First-principles data

Task: estimate the transition-state theory on r²SCAN+rVV10 result for the reaction AlH3(NMe3) → AlH3* + NMe3 (AlH3(NMe3) = trihydrido(trimethylamine)aluminium) at a full inhibitor layer of (dimethylamino)trimethylsilane (bound by SiMe3(NMe2) + H* → SiC3H9* + C2H7N; 2.8 per nm²), less one molecule per cell, on amorphous SiO2 with 4.1 OH per nm² (1.45 nm² cell, gas at 10 Pa) (remark: not checked against measurements; from a constrained structure, not a true saddle; one patch of a glass that a learned potential made; the products lie above the transition state; the slab has a lower form; with estimated vibrations).
Answer: base-10 logarithm of the per-site net rate in s⁻¹ at 150 °C, assuming no competing reactions -1.9, base-10 logarithm of the per-site net rate in s⁻¹ at 250 °C, assuming no competing reactions -0.8 and base-10 logarithm of the per-site net rate in s⁻¹ at 350 °C, assuming no competing reactions -0.1